When AlBN2 in #31 (at 12 GPa) is calculated with r2SCAN (remark: without LO-TO splitting), the top zone-centre optical mode is 1037 1/cm.
When Mo2SSe2Te in Pm is calculated with SevenNet-l3i5+D3(BJ) (machine-learned potential) (remark: without LO-TO splitting), the top zone-centre optical mode is 372 1/cm.
We ran HSE06 on MnCo2Al in Fm-3m (remark: doubtful; without LO-TO splitting) and found that its top zone-centre optical mode is 291 1/cm.
We ran PBEsol on Cd3Mg2S5 in #166 (on the lattice of Mg2Pb3S5) (remark: without LO-TO splitting) and found that its top zone-centre optical mode is 293 1/cm.
When Ga5AsSb4 in #160 is calculated with PET-OMAD-S (machine-learned potential) (remark: without LO-TO splitting), the top zone-centre optical mode is 243 1/cm.
We ran LDA on CrF6 (chromium hexafluoride) in #148 (at 4 GPa) (remark: without LO-TO splitting) and found that its top zone-centre optical mode is 718 1/cm.
When MgNaRbO2 in #15 (+1.5% biaxial strain in the (001) plane) is calculated with PBEsol (remark: without LO-TO splitting), the top zone-centre optical mode is 540 1/cm.
We ran PET-MAD-S 1.6 (machine-learned potential) on Au4AgBa2Sb3 in #115 (remark: without LO-TO splitting) and found that its top zone-centre optical mode is 155 1/cm.
When Ta2Ge in #139 (on the lattice of Ta2Sn) is calculated with PBEsol (remark: without LO-TO splitting), the top zone-centre optical mode is 151 1/cm.
When Sn3Si2 in #141 is calculated with optB88-vdW (remark: without LO-TO splitting), the top zone-centre optical mode is 361 1/cm.
We ran r2SCAN on SnCd3S3Te in #160 (on the lattice of Cd3ZnS3Te) (remark: without LO-TO splitting) and found that its top zone-centre optical mode is 292 1/cm.
We ran HSE06+D3(BJ) on TiHfTe4 in #10 (remark: without LO-TO splitting) and found that its top zone-centre optical mode is 274 1/cm.
We ran LDA on Ir2Si in I4/mmm (on the lattice of Pt2Si) (remark: without LO-TO splitting) and found that its top zone-centre optical mode is 368 1/cm.
We ran PBEsol on GaCsTe2 in #84 (remark: without LO-TO splitting) and found that its top zone-centre optical mode is 235 1/cm.
When Cu4K4SeS3 in #44 (+2.4% biaxial strain in the (010) plane, other dimensions held) is calculated with HSE06 (remark: without LO-TO splitting), the top zone-centre optical mode is 266 1/cm.
When Mo3WTa in #107 is calculated with PBEsol (remark: without LO-TO splitting), the top zone-centre optical mode is 271 1/cm.
We ran PBEsol on HfBaAs2O8 in #12 (remark: without LO-TO splitting) and found that its top zone-centre optical mode is 931 1/cm.
When Ni5Zr in #65 (+1.6% uniaxial strain along [010], other dimensions held) is calculated with PBEsol (remark: without LO-TO splitting), the top zone-centre optical mode is 256 1/cm.
When baddeleyite-type NbNO (+0.5% biaxial strain in the (010) plane) is calculated with r2SCAN+D3(BJ) (remark: without LO-TO splitting), the top zone-centre optical mode is 815 1/cm.
When Cu5W in #155 is calculated with PBEsol (remark: without LO-TO splitting), the top zone-centre optical mode is 240 1/cm.
When AlGa3Sb3N in #25 is calculated with r2SCAN (remark: without LO-TO splitting), the top zone-centre optical mode is 498 1/cm.
When SnPtPd2 in #123 (-3% biaxial strain in the (001) plane) is calculated with HISS (remark: without LO-TO splitting), the top zone-centre optical mode is 229 1/cm.
When AgSnSb in F-43m (+1.5% uniaxial strain along [001]) is calculated with vdW-DF2 (remark: without LO-TO splitting), the top zone-centre optical mode is 83 1/cm.
When Pt2Mo in #71 (-3% uniaxial strain along [010]) is calculated with MEAM (force field) (remark: without LO-TO splitting), the top zone-centre optical mode is 224 1/cm.
We ran PBEsol on cubic silicon diarsenide (remark: without LO-TO splitting) and found that its top zone-centre optical mode is 317 1/cm.
When BaBeAsH in P3m1 is calculated with MACE-MPA-0 (machine-learned potential) (remark: without LO-TO splitting), the top zone-centre optical mode is 1387 1/cm.
When ZrSi2 (zirconium disilicide) in #63 (+3% uniaxial strain along [100]) is calculated with HSE06 (remark: without LO-TO splitting), the top zone-centre optical mode is 441 1/cm.
When W2HfS2Se4 in #156 is calculated with r2SCAN+rVV10 (remark: without LO-TO splitting), the top zone-centre optical mode is 352 1/cm.
We ran HSE06 on NiPtRu2 in #65 (remark: without LO-TO splitting) and found that its top zone-centre optical mode is 246 1/cm.
We ran r2SCAN on Cu3Ni4 in #146 (on the lattice of Pt4Cu3) (remark: without LO-TO splitting) and found that its top zone-centre optical mode is 154 1/cm.
We ran PET-OMAD-S (machine-learned potential) on Li3SbSe4 in #121 (remark: without LO-TO splitting) and found that its top zone-centre optical mode is 365 1/cm.
We ran MACE-MPA-0 (machine-learned potential) on In4AlN5 in R3m (remark: without LO-TO splitting) and found that its top zone-centre optical mode is 719 1/cm.